DFT results

Within DD-PBE0 on HSE06 geometries, the $\mathrm{W_{i}}$ defect in monoclinic hafnium oxide in No. 14 (charge -3, spin 1/2, about C1 symmetry) (remark: this charge is never the stable one) is found to have a total spin population on the Hf atoms of 0.22 electrons, a total spin population on the O atoms of 0.33 electrons and a total spin population on the W atoms of 0.45 electrons.